DFT results

Calculations on the second intermediate in the aqueous oxidation of the Si-As bond of SiH2(OH)-AsH2 (a cluster model of arsenic-doped silicon) by peracetic acid (3 further explicit waters, etchant at 1 mol/L, multistep oxidation; at this point: adduct after the oxidant has split) with ωB97M-V/SMD//B3LYP-D4 yield a Wiberg bond order between the central Si and the leaving As of 0.70, an IAO-derived charge of the silicon center of 1.05 e and an IAO atomic charge on the departing As atom of 0.85 e. Calculations on the first transition state in the aqueous cleavage of the Si-As bond of SiH2(OH)-AsH2 (a cluster model of arsenic-doped silicon) by water (3 further explicit waters, in pure water, direct path with no adduct; at this point: Si-O forms, Si-As breaks and H transfer) with ωB97M-V/SMD//B3LYP-D4 yield a Wiberg bond order between the central Si and the leaving As of 0.22, an IAO-derived charge of the silicon center of 1.31 e, an IAO atomic charge on the departing As atom of -0.67 e and a forming-bond Si–O Wiberg index of 0.66. Calculations on the intermediate in the aqueous oxidation of the Si-As bond of SiH2(OH)-AsH2 (a cluster model of arsenic-doped silicon) by HO2⁻ (3 further explicit waters, etchant at 1 mol/L, multistep oxidation; at this point: adduct) with ωB97M-V/SMD//B3LYP-D4 yield a Wiberg bond order between the central Si and the leaving As of 0.68, an IAO-derived charge of the silicon center of 1.11 e and an IAO atomic charge on the departing As atom of -0.35 e. Calculations on the first intermediate in the aqueous cleavage of the Si-As bond of Si(OH)3-AsH2 (a cluster model of arsenic-doped silicon) by HF (3 further explicit waters, etchant at 1 mol/L, associative path; at this point: adduct) with ωB97M-V/SMD//B3LYP-D4 yield a Wiberg bond order between the central Si and the leaving As of 0.86, an IAO-derived charge of the silicon center of 1.63 e, an IAO atomic charge on the departing As atom of -0.18 e and a Si-F WBO (newly formed bond) of 0.46. With ωB97M-V/SMD//B3LYP-D4, we obtain for the first transition state in the aqueous oxidation of the Si-As bond of SiH2(OH)-AsH2 (a cluster model of arsenic-doped silicon) by H2O2 (3 further explicit waters, etchant at 1 mol/L, multistep oxidation; at this point: Si-O forms and H transfer) a Wiberg bond order between the central Si and the leaving As of 0.78, an IAO-derived charge of the silicon center of 1.06 e, an IAO atomic charge on the departing As atom of -0.27 e and a forming-bond Si–O Wiberg index of 0.36. Calculations on the first transition state in the aqueous cleavage of the Si-As bond of Si(OH)3-AsH2 (a cluster model of arsenic-doped silicon) by OH⁻ (3 further explicit waters, etchant at 1 mol/L, associative path; at this point: Si-O forms and H transfer) with ωB97M-V/SMD//B3LYP-D4 yield a Wiberg bond order between the central Si and the leaving As of 0.88, an IAO-derived charge of the silicon center of 1.59 e, an IAO atomic charge on the departing As atom of -0.15 e and a forming-bond Si–O Wiberg index of 0.22. With ωB97M-V/SMD//B3LYP-D4, we obtain for the first intermediate in the aqueous oxidation of the Si-As bond of Si(OH)3-AsH2 (a cluster model of arsenic-doped silicon) by H2O2 (3 further explicit waters, etchant at 1 mol/L, multistep oxidation; at this point: adduct) a Wiberg bond order between the central Si and the leaving As of 0.80, an IAO-derived charge of the silicon center of 1.61 e and an IAO atomic charge on the departing As atom of -0.18 e.